hexagonal B7TlZr4 (P-6m2) / r2SCAN, with faces that a learned potential relaxed and DFT didn't / formation energy of a 5 nm particle, from slabs that a learned potential relaxed and DFT didn't -0.715 eV per atom
Ta3V10S24 (Cm) / r2SCAN, with faces that a learned potential relaxed and DFT didn't / formation energy of a 5 nm particle, from slabs that a learned potential relaxed and DFT didn't -1.043 eV per atom
orthorhombic zinc antimonite (Pbcm) / r2SCAN+rVV10, with faces that a learned potential relaxed and DFT didn't / formation energy of a 5 nm particle, from slabs that a learned potential relaxed and DFT didn't -1.410 eV per atom
trigonal B4NaSb2Sc3 (P-3m1) / r2SCAN, with faces that a learned potential relaxed and DFT didn't / formation energy of a 5 nm particle, from slabs that a learned potential relaxed and DFT didn't -0.568 eV per atom
tetragonal Ni6SiTe2 (I4mm) / r2SCAN+rVV10, with faces that a learned potential relaxed and DFT didn't / formation energy of a 5 nm particle, from slabs that a learned potential relaxed and DFT didn't -0.143 eV per atom
cubic GeIrLi2 (F-43m) / PBEsol, with faces that a learned potential relaxed and DFT didn't / formation energy of a 5 nm particle, from slabs that a learned potential relaxed and DFT didn't -0.317 eV per atom
Cu4Al4PSe6Br (F-43m) / PBEsol, with faces that a learned potential relaxed and DFT didn't / formation energy of a 5 nm particle, from slabs that a learned potential relaxed and DFT didn't -0.433 eV per atom
body-centered cubic molybdenum / r2SCAN, with faces that a learned potential relaxed and DFT didn't / formation energy of a 5 nm particle, from slabs that a learned potential relaxed and DFT didn't 0.428 eV per atom
rhombohedral Se9Sn5 (R-3m) / r2SCAN+rVV10, with faces that a learned potential relaxed and DFT didn't / formation energy of a 5 nm particle, from slabs that a learned potential relaxed and DFT didn't -0.335 eV per atom
cubic AlPt8Si8Ti7 (F-43m) / r2SCAN, with faces that a learned potential relaxed and DFT didn't / formation energy of a 5 nm particle, from slabs that a learned potential relaxed and DFT didn't -0.707 eV per atom
trigonal Ba4Mn5O18Rb2Te (P-3m1), face: (1 1 6) / r2SCAN+U, with faces that a learned potential relaxed and DFT didn't / formation energy of a 5 nm particle, from slabs that a learned potential relaxed and DFT didn't -2.143 eV per atom
orthorhombic BaCuPd (Imma) / r2SCAN+rVV10, with faces that a learned potential relaxed and DFT didn't / formation energy of a 5 nm particle, from slabs that a learned potential relaxed and DFT didn't -0.160 eV per atom
tetragonal Be3Cu4Sn (P4/nmm) / r2SCAN+rVV10, with faces that a learned potential relaxed and DFT didn't / formation energy of a 5 nm particle, from slabs that a learned potential relaxed and DFT didn't 0.116 eV per atom
orthorhombic magnesium metavanadate (Pbcn) / r2SCAN+U, with faces that a learned potential relaxed and DFT didn't / formation energy of a 5 nm particle, from slabs that a learned potential relaxed and DFT didn't -2.476 eV per atom
tetragonal Cl2Nd3Zn2 (I4/mmm) / r2SCAN+rVV10, with faces that a learned potential relaxed and DFT didn't / formation energy of a 5 nm particle, from slabs that a learned potential relaxed and DFT didn't -1.059 eV per atom
tetragonal Al2BiFO5Pb (P4/m) / r2SCAN, with faces that a learned potential relaxed and DFT didn't / formation energy of a 5 nm particle, from slabs that a learned potential relaxed and DFT didn't -2.340 eV per atom
hexagonal Bi3K2Zn3 (P63/mcm), face: (0 0 1) / r2SCAN+rVV10, with faces that a learned potential relaxed and DFT didn't / formation energy of a 5 nm particle, from slabs that a learned potential relaxed and DFT didn't -0.020 eV per atom
tetragonal As4CdGa2Ge (I-42m) / r2SCAN, with faces that a learned potential relaxed and DFT didn't / formation energy of a 5 nm particle, from slabs that a learned potential relaxed and DFT didn't -0.135 eV per atom
cubic molybdenum(VI) oxide (P213) / r2SCAN, with faces that a learned potential relaxed and DFT didn't / formation energy of a 5 nm particle, from slabs that a learned potential relaxed and DFT didn't -1.978 eV per atom
Fe4Ge2B (I4/mcm) / r2SCAN, with faces that a learned potential relaxed and DFT didn't / formation energy of a 5 nm particle, from slabs that a learned potential relaxed and DFT didn't 0.117 eV per atom
tetragonal indium tantalate (P4/m) / r2SCAN, with faces that a learned potential relaxed and DFT didn't / formation energy of a 5 nm particle, from slabs that a learned potential relaxed and DFT didn't -2.382 eV per atom
NaLi11Cu6Sn5Ge (P3m1) / r2SCAN, with faces that a learned potential relaxed and DFT didn't / formation energy of a 5 nm particle, from slabs that a learned potential relaxed and DFT didn't -0.200 eV per atom
Cr2Ge3O12Sr3 garnet / r2SCAN+rVV10, with faces that a learned potential relaxed and DFT didn't / formation energy of a 5 nm particle, from slabs that a learned potential relaxed and DFT didn't -2.411 eV per atom
BaLa2W6Si6C3 (P4/mmm) / r2SCAN, with faces that a learned potential relaxed and DFT didn't / formation energy of a 5 nm particle, from slabs that a learned potential relaxed and DFT didn't -0.093 eV per atom